According to r2SCAN, Li2TiGeO5 (P4/nmm) (remark: on the structure from r²SCAN, of the electrons alone, at long wavelengths) has a birefringence δ of 0.0822.
At the r2SCAN level, double perovskite La₂MgTiO₆ (remark: of the electrons alone, at long wavelengths) shows a birefringence δ of 0.0323.
According to r2SCAN, orthorhombic BiNbO₄ (remark: of the electrons alone, at long wavelengths) has a birefringence δ of 0.0811.
At the r2SCAN level, thenardite (Na₂SO₄) (remark: of the electrons alone, at long wavelengths) shows a birefringence δ of 0.0146. When Na2SO4 (Fddd) is measured, the size of the birefringence is 0.015 (thenardite, single crystal, at 589 nm).
At the r2SCAN level, NdAlO3 (R-3c) (remark: of the electrons alone, at long wavelengths) shows a birefringence δ of 0.0273.
At the PBEsol level, Ca₄GdO(BO₃)₃ (Cm, No. 8) (remark: of the electrons alone, at long wavelengths) shows a birefringence δ of 0.0340. As measured, Ca4GdO(BO3)3 (Cm) has a size of the birefringence of 0.035 (single crystal, at 532 nm).
According to r2SCAN, LiGaO2 (Pna21) (remark: of the electrons alone, at long wavelengths) has a birefringence δ of 0.0314.
According to r2SCAN, dolomite CaMg(CO₃)₂ (R3̄, No. 148) (remark: of the electrons alone, at long wavelengths) has a birefringence δ of 0.171. In experiments on it, the size of the birefringence is 0.179 (dolomite, at 589 nm, uniaxial negative).
At the r2SCAN level, double perovskite Sr₂InNbO₆ (P2₁/c, No. 14) (remark: of the electrons alone, at long wavelengths) shows a birefringence δ of 0.00898.
At the r2SCAN level, K2CrO4 (Pnma) (remark: of the electrons alone, at long wavelengths) shows a birefringence δ of 0.0180.
At the r2SCAN level, corundum (Al₂O₃) (remark: on the structure from r²SCAN, of the electrons alone, at long wavelengths) shows a birefringence δ of 0.00876. In the lab, it shows a size of the birefringence of 0.008 (sapphire, single crystal, at 1053 nm).
At the r2SCAN level, rutile TiO₂ (remark: of the electrons alone, at long wavelengths) shows a birefringence δ of 0.231. Measurements on it find a size of the birefringence of 0.279 (rutile, single crystal, at 650 nm).
At the r2SCAN level, monoclinic LaPO₄ (remark: of the electrons alone, at long wavelengths) shows a birefringence δ of 0.0592.